InGaAsP in Pmc21 | PET-OMat-S (machine-learned potential) | volume: 25 Å³/atom